DFT results

We ran r2SCAN meta-GGA on the (0001) surface plane of V-Mo compound V$_{2}$Mo$_{3}$ (R$\bar{3}$m) and found that its surface energy is 3.29 J/m2.

We ran r2SCAN meta-GGA on the (131) surface plane of PaTa$_{2}$B$_{3}$O$_{12}$ (Fddd) and found that its surface energy is 0.68 J/m2.

We ran r2SCAN meta-GGA on the (10$\bar{1}$) surface plane of Sr-Rh-Cd compound Sr$_{2}$RhCd (P2$_{1}$/m) and found that its surface energy is 0.35 J/m2.

When the (310) surface of Mg2SiO4 (Fd-3m) is calculated with r2SCAN meta-GGA, the surface energy is 1.81 J/m2.

We ran r2SCAN+rVV10 on the (100) surface plane of Cs$_{2}$MnAl(CN)$_{6}$ (Fm$\bar{3}$m) (treated as non-magnetic) and found that its surface energy is 0.66 J/m2.

We ran r2SCAN meta-GGA on the (001) surface plane of rhenium osmium aluminum germanide ReOs$_{2}$Al$_{3}$Ge$_{2}$ (P4/mmm) and found that its surface energy is 1.71 J/m2.

When the (100) surface plane of copper titanium niobium nitride CuTi$_{6}$NbN$_{8}$ (Fm$\bar{3}$m) is calculated with r2SCAN meta-GGA, the surface energy is 1.11 J/m2.

When the (211) surface plane of LuHO (F$\bar{4}$3m) is calculated with r2SCAN meta-GGA, the surface energy is 1.42 J/m2.

We ran r2SCAN meta-GGA on the (001) surface plane of TlAlGeSiO$_{6}$ (I4$_{1}$/a) and found that its surface energy is 1.07 J/m2.

When the (100) surface plane of Hf-Au-Sn compound Hf$_{3}$Au$_{4}$Sn$_{4}$ (I$\bar{4}$2m) is calculated with r2SCAN meta-GGA, the surface energy is 1.41 J/m2.

We ran r2SCAN meta-GGA on the (122) surface plane of zinc beryllium sulfide ZnBeS$_{2}$ (Pmn2$_{1}$) and found that its surface energy is 0.58 J/m2.

When the (101) surface of Li3InP2 (P42/nmc) is calculated with r2SCAN meta-GGA, the surface energy is 0.65 J/m2.